Relaxed structures from a DFT study of P on Si's site next to Y on Hf's site in HfSiO4 (I41/amd)

They can include metastable forms, forms that only their symmetry keeps from distorting, and reference structures, such as a clean host or a free molecule. Many lattices were held, and may come from another functional. Learned potentials proposed many of the starting structures, and made any amorphous part.

A supercell with the defect (29 Hf, 120 O, 1 P, 29 Si and 1 Y atoms, charge -1, net moment 1 μB), relaxed in HSE06:
180
Lattice="9.8718 3.2906 8.9562 3.2906 -9.8718 -8.9562 -3.2906 9.8718 -8.9562" pbc="T T T"
O -0.001 0.42 -16.795
Si 0.006 1.628 -15.696
O 1.214 -1.651 -15.259
O 1.212 1.627 -14.608
Hf 3.314 1.639 -14.184
O 3.286 -0.444 -13.784
O -0.019 3.726 -13.106
Si 3.293 -1.65 -12.697
Hf -0.012 1.645 -12.707
O 2.08 -4.939 -12.275
O 2.014 1.648 -12.267
O 4.417 1.64 -12.306
O 4.497 -1.661 -11.605
O 2.076 -1.649 -11.621
Si 3.295 -4.951 -11.199
Si 3.245 1.642 -11.206
Hf -0.01 4.941 -11.203
O -0.017 0.433 -10.788
O -0.028 2.868 -10.786
O 6.585 0.375 -10.664
O 6.594 2.899 -10.685
O 3.302 -6.17 -10.123
O 3.288 -3.739 -10.12
O 3.266 0.429 -10.12
O 3.269 2.855 -10.118
Hf 3.297 -8.25 -9.733
Hf 3.298 -1.653 -9.718
Si -0.01 1.65 -9.712
Si 6.581 1.645 -9.668
Hf 3.29 4.93 -9.706
O 5.357 -1.678 -9.283
O 1.223 -1.647 -9.309
O 1.204 4.942 -9.302
O -1.224 4.96 -9.294
O 5.363 4.957 -9.284
O 5.367 -4.941 -8.627
O 5.35 1.644 -8.601
O 1.205 1.655 -8.634
O 7.769 1.693 -8.554
O -1.228 8.192 -8.63
Hf 3.292 -4.951 -8.219
Si 6.574 -1.662 -8.208
Hf 3.285 1.64 -8.222
Si -0.007 4.941 -8.218
Si 6.585 4.941 -8.214
O 3.305 -7.028 -7.816
O 3.307 -2.873 -7.819
O 3.306 -0.438 -7.816
O 3.284 3.717 -7.811
O 3.283 6.142 -7.803
O 6.576 -2.868 -7.117
O 6.586 -0.439 -7.136
O -0.008 3.723 -7.142
O 6.572 3.734 -7.125
O 0.004 6.146 -7.129
O 6.585 6.154 -7.128
Hf 6.58 -4.946 -6.719
Si 3.314 -1.657 -6.746
Hf -0.014 1.648 -6.731
Hf 6.572 1.651 -6.715
Si 3.289 4.925 -6.725
Hf -0.003 8.223 -6.729
O 2.08 -4.948 -6.324
O 4.502 -4.938 -6.31
O 2.07 1.634 -6.309
O 8.657 1.643 -6.289
O 4.498 1.657 -6.315
O 2.078 8.206 -6.322
O 4.504 8.201 -6.313
O 2.099 -1.665 -5.681
O 4.523 -1.65 -5.656
O 8.658 4.922 -5.66
O 8.661 -1.644 -5.634
O 2.072 4.908 -5.65
O 4.506 4.917 -5.649
Si 3.284 -4.936 -5.236
Hf 6.596 -1.648 -5.228
Si 3.29 1.646 -5.236
Si 9.876 1.645 -5.22
Hf 0.004 4.932 -5.229
Hf 6.577 4.94 -5.234
Si 3.288 8.168 -5.23
O -0.066 0.459 -4.86
O 6.569 -6.147 -4.825
O 6.584 -3.722 -4.809
O 6.579 0.431 -4.815
O -0.003 2.866 -4.816
O 6.58 2.86 -4.813
O 0.007 7.004 -4.816
O 6.587 7.018 -4.81
O 3.276 -3.718 -4.16
O 9.87 -3.663 -4.164
O 3.342 0.437 -4.159
O 3.28 6.935 -4.176
O 9.879 0.434 -4.139
O 3.283 2.852 -4.149
O 9.869 2.859 -4.143
O 3.294 9.327 -4.117
Hf 3.323 -1.632 -3.767
Si 6.577 -4.941 -3.735
Hf 9.879 -1.636 -3.723
Si -0.008 1.64 -3.748
Si 6.583 1.645 -3.734
Hf 3.289 4.916 -3.732
Si 6.577 8.239 -3.733
O 1.282 -1.335 -3.46
O 5.385 -1.642 -3.332
O 7.804 -1.64 -3.317
O 1.214 4.92 -3.325
O 5.364 4.928 -3.326
O 7.787 4.939 -3.332
O 5.357 -4.94 -2.66
O 1.218 1.631 -2.679
O 5.373 1.649 -2.651
O 7.799 1.64 -2.656
O 5.365 8.2 -2.653
O 7.784 -4.936 -2.646
O 7.78 8.265 -2.636
Hf 9.869 -4.949 -2.245
Si 6.588 -1.646 -2.242
Hf 3.297 1.635 -2.248
Hf 9.875 1.648 -2.24
Si 6.577 4.933 -2.246
Hf 3.291 8.226 -2.241
O 3.29 -2.85 -1.862
O 9.874 -2.861 -1.831
O 3.313 -0.427 -1.827
O 9.875 -0.43 -1.822
O 3.291 3.709 -1.825
O 3.285 6.136 -1.836
O 6.577 -2.861 -1.163
O 6.581 -0.433 -1.164
O 6.582 3.717 -1.17
O 6.579 6.142 -1.161
O 6.319 10.297 -1.043
Si 3.273 -1.651 -0.761
Si 3.29 4.929 -0.751
Si 9.872 -1.651 -0.748
Hf 6.587 1.643 -0.745
Hf 6.556 8.221 -0.732
O 2.078 1.632 -0.357
O 11.099 -4.924 -0.329
O 4.507 1.645 -0.336
O 8.669 1.644 -0.344
O 4.5 8.161 -0.32
O 4.492 -1.657 0.321
O 11.089 -1.658 0.327
O 8.657 -1.649 0.33
O 4.502 4.928 0.331
O 8.651 4.934 0.328
Hf 6.575 -1.647 0.742
Si 3.286 1.639 0.737
Si 9.886 1.643 0.735
Hf 6.577 4.928 0.742
Hf 6.551 11.49 0.762
O 6.603 0.426 1.138
O 6.603 2.856 1.138
O 6.585 7.006 1.16
O 6.588 9.429 1.185
O 3.27 0.416 1.803
O 9.902 0.423 1.802
O 3.268 2.858 1.809
O 9.903 2.866 1.801
Hf 9.872 -1.64 2.235
Si 6.603 1.641 2.229
Si 6.589 8.212 2.25
O 5.363 4.946 2.645
O 7.783 4.967 2.631
O 5.336 1.639 3.225
O 7.86 1.644 3.255
O 7.805 8.226 3.324
Hf 9.903 1.667 3.716
Si 6.579 4.982 3.729
O 9.903 -0.429 4.13
O 6.596 3.818 4.837
Y 6.628 1.633 5.254
O 8.899 1.54 5.718
O 8.671 4.933 6.313
P 10.112 1.517 6.735
O 9.944 2.767 7.732
